At the PBEsol ΔSCF on r2SCAN+rVV10 geometries level, a C atom (in C16H40N4Ta; bonded to 2 H, N and C; one of 6 alike) of reacted Ta(NtBu)(NEt2)3 (turned into C16H40N4Ta (with H from the slab, on O)) on hydroxylated monoclinic HfO2(-111), with 2.3 terminal OH and 2.3 bridging OH per nm² (coverage 0.57 per nm²) (remark: its lab check passed, but had no case like this; other products may be lower) shows a core-level C 1s binding energy (from the vacuum level of the adsorbate-free surface, calibrated to one measured line) of 290.33 eV.

At the HSE06 on r2SCAN geometries level, a Ga atom (bonded to 4 O; 3.53 Å from the defect) at an O vacancy (charge +2; the missing O was bonded to 4 In; nearest metals In at 2.2 Å, In at 2.5 Å, In at 2.6 Å, In at 2.7 Å and In at 3.1 Å) in amorphous In-Ga-Zn-O (In:Ga:Zn = 3:1:1) (remark: such values missed their lab check; a learned potential made the glass; the sign means little, as η is near 1) shows a quadrupole coupling C_Q of ⁷¹Ga of -15.7 MHz.

According to HSE06 on r2SCAN geometries, a Zn atom (bonded to 4 O; to 5 O without the defect; 2.41 Å from the defect) at an O vacancy (charge 0; the missing O was bonded to 3 In and 1 Zn; nearest metals In at 2.2 Å, In at 2.3 Å, Zn at 2.4 Å, Zn at 3.2 Å and Zn at 3.2 Å) in amorphous In-Ga-Zn-O (In:Ga:Zn = 2:1:3) (remark: such values missed their lab check; a learned potential made the glass; it may ionize in a larger cell; includes a lasting rearrangement of the glass) has a quadrupole coupling C_Q of ⁶⁷Zn of 20.1 MHz.

According to r²SCAN, an O atom (bonded to 2 Ga and 1 Zn; 3.94 Å from the defect) at interstitial H (charge -1; as H on metal; nearest metals Ga at 1.7 Å, Ga at 1.9 Å, Ga at 2.7 Å, Ga at 3.3 Å and Ga at 3.4 Å) in amorphous Ga-Zn oxide (Ga:Zn = 5:1) (remark: such values missed their lab check; a learned potential made the glass; usually not the lowest form at this charge; the sign means little, as η is near 1) has a quadrupole coupling C_Q of ¹⁷O of 4.35 MHz and a field-gradient asymmetry η of 0.94.

According to r2SCAN+rVV10, the band of the bend of OH bonded to Si (mixed with the Si-O stretch of OH bonded to Si; motion of the slab's own bonds; the higher in wavenumber of 2 such; one mode per cell) at the reacting site before the step O-SiMe3* + [AlMe2(OiPr)]2 → O-Al2Me3(OiPr)2* + SiMe4 (earlier: SiMe3(NMe2) binds at O-H and loses NMe2 as HNMe2) on SiO2(101) (α-cristobalite, 4.9 single silanols/nm²) (1.6 nm² supercell) (remark: such values missed their lab check in r2SCAN+rVV10) has a harmonic wavenumber of 966 cm-1.

At the HISS level, oxygen vacancy near the a-Al2O3/a-SiO2 interface (1.2 Å into the amorphous Al2O3 from interface 2, total charge +1, reaction: H in the O vacancy → the vacancy + H on a nearby anion) (remark: one path at one site in one model; may include a change elsewhere in the stack; more than one step, with one saddle converged; not checked against measurements) shows a forward barrier of 2.85 eV and a reverse barrier of 1.48 eV.

At the HSE06 on r2SCAN geometries level, an O atom (bonded to 1 Ga and 2 Zn at 1.89 to 1.95 Å) in amorphous In-Ga-Zn-O (In:Ga:Zn = 5:1:3) (defect-free quenched configuration #6) (remark: such values missed their lab check; a learned potential made the glass) shows a quadrupole coupling C_Q of ¹⁷O of 4.22 MHz.

According to r²SCAN, a Zn atom (with a share of the trapped electrons; neighbours O at 1.94 and 1.98 Å; nearest metal Ga at 2.43 Å; 1.22 Å from the defect) at an O vacancy with one H 3.9 Å away (charge -1; as H on metal; the missing O was bonded to 2 Ga and 1 Zn; the metals nearest to the vacant site are Zn at 1.2 Å, Ga at 1.8 Å, Ga at 2.2 Å, Zn at 3.1 Å and Zn at 3.6 Å) in amorphous In-Ga-Zn-O (In:Ga:Zn = 1:3:2) (remark: such values missed their lab check; a learned potential made the glass; metals trap two of the electrons, and in HSE06 such forms are almost never as stable as charge +1; includes a lasting rearrangement of the glass) has a quadrupole coupling C_Q of ⁶⁷Zn of 44.9 MHz and a field-gradient asymmetry η of 0.24.

According to r²SCAN, Os incorporated on the Al sublattice (Os_Al) in intermetallic Ni2Al3 in P-3m1 (most stable of the symmetry-inequivalent sites) has a Bader charge of Os of -1.42 e, a magnetic moment of Os of 0 μB, a relaxation volume of 0.2 Å³, a shortest Os-Ni distance of 2.45 Å and a shortest Os-Al distance of 2.65 Å.

According to HSE06 at r2SCAN's lattice, Be incorporated on the Ga sublattice adjacent to C incorporated on the O sublattice (Be_Ga–C_O) in beta-gallium(III) oxide in C2/m (charge +1, at a 4-fold site of Ga, 4-fold site of Ga and a 3-fold site of O, C1 symmetry, local vibrational mode: the 2nd highest of 3, shared by the defect's Be and C) (remark: its lab check passed, but had no case like this) has a harmonic wavenumber of 1092 cm-1.

At the ωB97M-V/C-PCM//B3LYP-D4 level, OH⁻ attack on a MoO2(OH)-OMoO2OH cluster representing MoO3 with Mo–O bond rupture in aqueous medium (no further explicit waters, etchant at 1 mol/L, hydrolysis) (remark: this method missed its lab check; includes the metal's uptake of water; the metal may hold too few waters; with so few waters the separated reactants lie too high, so the etchant seems too reactive; forms with a further bridge, which can be much lower, were left out) shows a Gibbs energy of the reactant complex relative to the separated reactants (25 °C) of -184.0 kJ/mol, a Gibbs energy of the transition state relative to the separated reactants (Mo-O breaks, 25 °C) of -173.9 kJ/mol and a Gibbs energy of the product complex relative to the separated reactants (25 °C) of -157.4 kJ/mol.

At the LC-ωPBE-D3(BJ)/SMD//B3LYP-D4 level, the aqueous cleavage of the Si-C bond of Si(OH)2-CH2 in the ring Si(OH)2CH2(SiH2CH2) (a cluster model of SiC or SiCO) by HF2⁻ (associative pathway, 3 additional explicit waters, etchant concentration 1 mol/L) (remark: this method missed its lab check) shows a Gibbs energy barrier at 25 °C (largest rise from the reactants or any minimum reached first) of 90.1 kJ/mol and a log10 of the Eyring rate per bond in s⁻¹ (25 °C, 1 mol/L of etchant) of -3.0.

According to GGA-PBEsol, Ca5Sn4O13 (Ruddlesden-Popper) (Cmc21 symmetry, no applied stress, a ≤ b in the frame of the ideal RP cell) (remark: the same calculation in r2SCAN+rVV10 missed its lab check) has a soft-mode frequency along a of 182 cm-1, a soft-mode frequency along b of 182 cm-1, a soft-mode frequency along c of 103 cm-1, a soft-mode share of the ionic permittivity along a of 0.13, a soft-mode share of the ionic permittivity along b of 0.13 and a soft-mode share of the ionic permittivity along c of 0.22.

At the PBE0-D3(BJ)/SMD//B3LYP-D4 level, the aqueous oxidation of the Si-H bond of SiH(GeH3)2-H (a cluster model of SiGe) by H2SO5 (3 further explicit waters, etchant at 1 mol/L, its parts already together, one-step oxidation) (remark: this method missed its lab check) shows a Gibbs energy of the reactant complex relative to the separated reactants (25 °C) of 32.1 kJ/mol, a Gibbs energy of the transition state relative to the separated reactants (Si-O forms, H-O forms, Si-H breaks, O-O breaks and H transfer, 25 °C) of 101.2 kJ/mol and a Gibbs energy of the product complex relative to the separated reactants (25 °C) of -396.2 kJ/mol.

According to r²SCAN, dissolved Cd in WC in P-6m2 (rich limits set by the pure elements or spontaneous vacancies, ignoring other compounds) (remark: not checked against measurements) has an equilibrium activation energy of diffusion as an interstitial, from its most stable site (W-rich) of 10.14 eV and an equilibrium activation energy of diffusion as an interstitial, from its most stable site (C-rich) of 10.60 eV.

At the r²SCAN level, Ga replacing As near the interface between an Al2O3 overlayer and cation-terminated In0.5Ga0.5As(001) (in In0.5Ga0.5As, 7.9 Å from Al2O3/In0.5Ga0.5As interface 2, lower cation-terminated In0.5Ga0.5As(001) face, site coordinated by 2 Ga and 2 In) (remark: one site in one model; shallow levels aren't counted) shows a stable charge across the gap of In0.5Ga0.5As of 0.00 e.

According to B3LYP-D4/C-PCM, the intermediate in the aqueous cleavage of the Si-O bond of Si(OH)2F-OSiH3 (a cluster model of SiO2) by OH⁻ (4 further explicit waters, etchant at 1 mol/L, associative path; at this point: adduct) has a Si-O distance (bond to the leaving group) of 1.756 Å.

At the r2SCAN molecular dynamics level, the recoil ejection of AlBr from the surface of aluminum (110) (clean starting surface, added bromine coverage 1.1 nm⁻²) (2.765 eV of recoil energy imparted along the outward normal to the entire AlBr moiety, attached via 7 Al–Al bonds with its Al lying 2.32 Å beneath the topmost atom, 0.90 nm² simulation cell, 0 K, single run) shows a force pulling the AlBr back (at 23.44 fs) of 1.16 eV/Å, a force pulling the AlBr back (at 50.71 fs) of 1.36 eV/Å, a force pulling the AlBr back (at 81.88 fs) of 1.12 eV/Å, a force pulling the AlBr back (at 120.84 fs) of 0.70 eV/Å and a force pulling the AlBr back (at 171.48 fs) of 0.50 eV/Å.

At the HSE06 + one-dimensional multiphonon theory level, Be incorporated on the Al sublattice (Be_Al) in corundum (aluminum oxide) (spin-polarized, total moment 2 μB at charge state +1 and 1 μB at charge state 0) (remark: from an extrapolated curve; such values missed their lab check badly, and real capture can be far faster) shows a direct multiphonon capture cross-section at 300 K (hole capture at charge 0) of 2.2e-15 cm², a direct multiphonon capture cross-section at 150 K (hole capture at charge 0) of 3.2e-15 cm², a direct multiphonon capture cross-section at 450 K (hole capture at charge 0) of 1.8e-15 cm², a direct multiphonon capture coefficient at 300 K (hole capture at charge 0) of 1.8e-08 cm³/s and an activation energy of the capture cross-section near 300 K (hole capture at charge 0) of -0.01 eV.

According to PBE0-D4//rev-vdW-DF2, solid Mn(C7H11)(CO)3 (C7H11 has SMILES C=C(C)[CH-]C(=C)C) (molecular crystal, sp. gr. P21/m, Z(primitive) = 2) (remark: the same calculation in rev-vdW-DF2 missed its lab check on differences between like compounds; melting and decomposition are ignored; this method overstates metal-organics' vapor pressures, on average over tenfold) has a log10 of the vapor pressure in Pa (0 °C) of 1.8, a log10 of the vapor pressure in Pa (25 °C) of 3.0, a log10 of the vapor pressure in Pa (50 °C) of 4.0, a log10 of the vapor pressure in Pa (100 °C) of 5.5 and a sublimation temperature at a vapor pressure of 1 Torr of 280 K.

At the rev-vdW-DF2 level, the elementary step CHOH* → HCO* + H* on the Al/Cu-terminated θ-CuAl2(101) surface (remark: not checked against measurements; the surface itself rearranges) shows a reaction energy (each species adsorbed separately) of -0.54 eV.

At the r²SCAN level, W at the Σ3 (111)[1-10] symmetric tilt grain boundary (coherent twin) in fcc Ir (substituting for Ir, 5.21 solute atoms per nm²) shows a shortest W-Ir distance of 2.70 Å, a Bader charge of the W solute of 1.35 e and an expansion normal to the boundary, relative to the clean one of 0.02 Å.

At the optB88-vdW//rev-vdW-DF2 level, Al(N(CH3)2)2I adsorbed on Al/Cu-terminated η2-CuAl(001) (axes b < c < a) (remark: the same calculation in rev-vdW-DF2 missed its lab check) shows an adsorption energy (negative if bound) of -3.44 eV and a formation energy (against Al(s), CH4(g), NH3(g), HI(g) and H2(g)) of -1.45 eV.

At the r²SCAN level, nickel at the coincidence-lattice interface of iridium (111) with the (0001) face of β-phase Si3N4 (areal solute density 1/1.60 nm⁻², commensurate 25:3 surface cells, θ = 30°, ε(Si3N4) = 3.2%, 3.2%) (remark: not checked against measurements; an idealized interface, with no sites tried inside the Si3N4; the fracture surfaces are metastable; includes a transfer of charge that parted faces wouldn't have) shows a free-surface segregation energy from a substitutional site in bulk Ir (negative if bound) (solute on the Si3N4 fracture surface) of 0.33 eV.